First-principles data

| crystal | system | functional | remark | result |
|---|---|---|---|---|
| gaseous BCl2(Me-amd) | name: dichloro(N,N'-dimethylacetamidinato)borane | ωB97M-V//ωB97X-D3(BJ) | - | C 2p character of the excess-electron orbital in the relaxed anion 47 %; N 2p character of the excess-electron orbital in the relaxed anion 25 %; H 1s character of the excess-electron orbital in the relaxed anion 9 %; C 2s character of the excess-electron orbital in the relaxed anion 6 %; fraction of the excess-electron orbital not spanned by the occupied free-atom shells at the anion equilibrium geometry 7 %; RMS radius of the excess-electron orbital in the relaxed anion 1.9 Å |
| interstitial H at the Si-terminated CoSi2(111)/N-terminated WC-type TaN(0001) coincidence interface | site of lowest segregation energy, one solute atom per 0.86 nm², near-coincidence match of 7:12 surface cells, in-plane rotation 10.9°, misfit accommodated by straining TaN -2.2% and -2.2% | r2SCAN | an idealized interface, with no sites tried inside the TaN; a lower structure may exist; the clean interface may be only metastable | nearest N neighbor distance of the H solute 1.02 Å; atoms-in-molecules (AIM) charge of the H solute atom 0.33 e; Voronoi volume VV of solute H 8.3 Å³ |
| amorphous In-Ga-Zn oxide (In:Ga:Zn = 2:1:1) | O atom (bonded to 2 In, 1 Ga and 1 Zn; 3.82 Å from the defect) at an O vacancy holding two H (charge 0; as two H on metals; the missing O was bonded to 2 In and 2 Zn; nearest metals Zn at 2.0 Å, In at 2.1 Å, In at 2.2 Å, Zn at 2.5 Å and Zn at 3.4 Å) | LAK on r2SCAN geometries | such values missed their lab check; a learned potential made the glass | oxygen-17 quadrupolar coupling C_Q 1.74 MHz |
| amorphous In-Ga oxide (In:Ga = 1:1) | H atom (of a hydroxyl; nearest O at 1.022 and 1.50 Å; its O has Ga at 1.94 Å (which has 5 O), In at 2.18 Å (6 O), In at 2.54 Å (6 O)) at interstitial H (charge +1; as a hydroxyl; nearest metals Ga at 2.4 Å, Ga at 2.5 Å, In at 2.5 Å, In at 2.6 Å and Ga at 3.1 Å) | HSE06 on r2SCAN geometries | such values missed their lab check, which had only other elements; a learned potential made the glass | C_Q(²H) 0.142 MHz; quadrupolar asymmetry 0.06 |